Zn4SrO5 (P3m1, no. 156) | r2SCAN+rVV10 | calculated density 5.38 g/cm3 | formation energy with respect to competing phases 166 meV per atom | cohesive energy of the solid 4.05 eV atom⁻¹
CoNi8Tl7Na8F48 (P312, no. 149) | HSE06 | formation enthalpy -2.32 eV atom⁻¹
NiY3 (010) (Pnma, no. 62) | r²SCAN | E_vac − EF 2.92 eV
ZnNi4La2Si3 (P4mm, no. 99) | r²SCAN | calculated density 6.64 g/cm3 | formation energy with respect to competing phases 37 meV per atom | cohesive energy of the solid 4.84 eV atom⁻¹ | DOS at EF 0.72 per eV per atom
Sn7Hf8O32N (Fmmm, no. 69) | r2SCANh | calculated bandgap energy 0.42 eV
stannite GaZn2CuSe4 (102) (I-42m, no. 121) | RPBE | ΔE_H (RPBE) 0.47 eV
KCdCl3 (Pnma), (011) surface | r2SCAN+rVV10 | surface formation energy 0.38 J/m2
NiGe64 (R-3m, no. 166), interstitial Co atom (Co_i) | r²SCAN | Eb of one added Co atom -1.98 eV | change in cell volume induced by one extra cobalt atom 11.5 Å3 | change in total magnetic moment of the cell on adding one Co atom 1.19 Bohr magnetons
Zr4InN3 (P6_3/mmc, no. 194) | r²SCAN | specific surface energy of the easiest face in its most favourable termination 1.33 J/m2 | WF of the most easily formed facet in its most stable termination 3.97 eV
D022 VPt3 (I4/mmm) | r²SCAN | modulus of rigidity 119 GPa | Young's modulus 309 GPa
Ga2Y4O (P2_1/m, no. 11) | r²SCAN (remark: the magnetic order is undecided) | maximum atomic magnetic moment μ_max 0.06 Bohr magnetons | μ0M 0.02 T | magnitude of the spin polarisation of the Fermi-level density of states 24 %
gadolinium chromate(V) (I4_1/amd, no. 141) | r2SCAN+U | calculated bandgap energy 0.39 eV